First-principles data

formula; case; functional; remark; result
2D In2S3 monolayer of the α-In2Se3 structure type; in a form with sixfold metals and the middle anion moved towards a lower metal, on its own relaxed lattice; LDA; not checked against measurements; E − E_polar -72.94 meV per 5-atom cell
2D Ga2Se3 monolayer of the α-In2Se3 structure type; at +4% biaxial strain, in a form that is polar, but stacked as AbBaC, on the polar form's lattice; r2SCAN+rVV10; not checked against measurements; E − E_polar 2.85 meV per 5-atom cell
In2Se3 monolayer (α-In2Se3 type); at +4% biaxial strain, in a form with sixfold metals and the middle anion moved along a lattice vector, on the polar form's lattice; r2SCAN; not checked against measurements; E − E_polar 130.88 meV per 5-atom cell
2D Ga2S3 monolayer of the α-In2Se3 structure type; lowest form kept from a search in a 2×1 cell, on the polar form's lattice, space group C2; r2SCAN+rVV10; "not checked against measurements; only roughly relaxed, and may have returned to the polar or another known form"; "E − E_polar 94.00 meV per 5-atom cell; magnitude of the electrostatic potential step across it 0.000 V; vertical distance between the topmost and bottommost atoms 6.11 angstrom"